DFT results

formula, symmetry, case, functional, remark, result
MgCuTe2, "Amm2, no. 38", -, GGA-PBEsol, -, electronic DOS in a window of about ±0.2 eV centered on the Fermi energy 0.403 states/eV per atom; Fermi-surface average of v_F 5.291 10⁵ m/s; VRH shear modulus G 15.62 GPa; E_Hill 41.46 GPa; direction-averaged ω_p 3.904 eV; ρ × λ (directional average) 20.43 10⁻¹⁶ Ω m²
Ca2RhPt3, "R-3m, no. 166", +4.5% shear deformation between [1-100] and [0001], r²SCAN+rVV10, -, electronic DOS in a window of about ±0.2 eV centered on the Fermi energy 0.389 states/eV per atom
Ir5RhSi4, "C2/m, no. 12", -, r²SCAN, -, electronic DOS in a window of about ±0.2 eV centered on the Fermi energy 0.210 states/eV per atom
tin ditelluride (SnTe2), "R-3m, no. 166", -, r²SCAN+D3(BJ), -, electronic DOS in a window of about ±0.2 eV centered on the Fermi energy 0.345 states/eV per atom
BaAgSn3, "I4mm, no. 107", -, AM05+U+SOC, -, electronic DOS in a window of about ±0.2 eV centered on the Fermi energy 0.270 states/eV per atom
Hf2CrMn3, R-3m, +1.5% uniaxial strain along [1-100], LDA, doubtful, electronic DOS in a window of about ±0.2 eV centered on the Fermi energy 0.936 states/eV per atom; spin polarization near the Fermi level 28.53 %; largest on-site spin moment 1.330 μB
La2PtSe, "R-3m, no. 166", -, r²SCAN, -, electronic DOS in a window of about ±0.2 eV centered on the Fermi energy 0.601 states/eV per atom; Fermi-surface average of v_F 2.814 10⁵ m/s
InWO4, "Cmmm, no. 65", -, LDA, -, electronic DOS in a window of about ±0.2 eV centered on the Fermi energy 0.221 states/eV per atom
Ti3Sn, Pm-3m, -, GGA-PBEsol, -, electronic DOS in a window of about ±0.2 eV centered on the Fermi energy 1.458 states/eV per atom; Fermi-surface average of v_F 1.908 10⁵ m/s
SrZrPd2, "P4/mmm, no. 123", -1.5% equibiaxial strain in (001), HSE, -, electronic DOS in a window of about ±0.2 eV centered on the Fermi energy 0.521 states/eV per atom; Fermi-surface average of v_F 4.895 10⁵ m/s; energy relative to the unstrained structure 5.404 meV atom⁻¹; average in-plane stress (σ_xx + σ_yy)/2 (tensile > 0) -2.612 GPa
Ni2CuIn, P4/mmm, -, HSE03, -, electronic DOS in a window of about ±0.2 eV centered on the Fermi energy 0.252 states/eV per atom; Fermi-surface average of v_F 6.251 10⁵ m/s
SrHfPd2, "P4/mmm, no. 123", -, HSE, -, electronic DOS in a window of about ±0.2 eV centered on the Fermi energy 0.498 states/eV per atom; Fermi-surface average of v_F 5.161 10⁵ m/s